Crystal	Theory	ΔE_f [eV atom⁻¹]	measured
β-brass (CuZn)	revPBE+D3	-0.1	formation enthalpy = -23 kJ/mol